## clean bixbyite Y$_{2}$O$_{3}$(111), reaction Y* + HfCl4(g) → [1 Hf in Y's place, with 1 Cl adsorbed]* + YCl3(g) at a top Y atom (originally bonded to 5 O), 1.94 nm^2 surface supercell
RPBE//r2SCAN+rVV10 results
remark: not checked against measurements
reaction energy of the conversion: -1.60 eV

## clean a-Al$_{2}$O$_{3}$, reaction Al* + BCl3(g) → [1 B in Al's place]* + AlCl3(g) at a top Al atom (originally bonded to 3 O), 1.11 nm^2 surface supercell
rev-vdW-DF2//r2SCAN+rVV10 results
remark: not checked against measurements; one patch of a glass that a learned potential made
reaction energy of the conversion: -1.37 eV

## clean β-Ga$_{2}$O$_{3}$(010), reaction Ga* + WF6(g) → [1 W in Ga's place, with 3 F adsorbed]* + GaF3(g) at a top Ga atom (originally bonded to 3 O), 1.37 nm^2 surface supercell
r2SCAN+rVV10 results
remark: not checked against measurements; the surface is metastable, as it has a lower form
reaction energy of the conversion: -3.14 eV

## clean CoO(100), reaction Co* + SiCl4(g) → [1 Si in Co's place, with 2 Cl adsorbed]* + CoCl2(g) at a top Co atom (originally bonded to 5 O), 1.42 nm^2 surface supercell
HSE06-D3(BJ)//r2SCAN+rVV10 results
remark: not checked against measurements
reaction energy of the conversion: -1.47 eV

## clean bixbyite In$_{2}$O$_{3}$(111), reaction In* + AlCl3(g) → [1 Al in In's place]* + InCl3(g) at a top In atom (originally bonded to 5 O), 1.78 nm^2 surface supercell
rev-vdW-DF2//r2SCAN+rVV10 results
remark: not checked against measurements
reaction energy of the conversion: -0.99 eV

## bare amorphous HfO2, reaction Hf* + NbCl5(g) → [1 Nb in Hf's place, with 1 Cl adsorbed]* + HfCl4(g) at a top Hf atom (originally bonded to 5 O), 1.19 nm² cell
RPBE//r2SCAN+rVV10 results
remark: not checked against measurements; one patch of a glass that a learned potential made
reaction energy of the conversion: -1.26 eV

## clean wurtzite ZnO(10$\bar{1}$0) surface, reaction Zn* + Al(C2H5)3(g) → [1 Al in Zn's place, with 1 C2H5 adsorbed]* + Zn(C2H5)2(g) at a top Zn atom (originally bonded to 3 O), 1.34 nm^2 surface supercell
HSE06-D3(BJ)//r2SCAN+rVV10 results
remark: not checked against measurements
reaction energy of the conversion: -2.86 eV

## ZrO$_{2}$($\bar{1}$11) (monoclinic phase, bare surface), reaction Zr* + TiF4(g) → [1 Ti in Zr's place]* + ZrF4(g) at a top Zr atom (originally bonded to 6 O), 1.33 nm^2 surface supercell
HSE06-D3(BJ)//r2SCAN+rVV10 results
remark: not checked against measurements
reaction energy of the conversion: 0.80 eV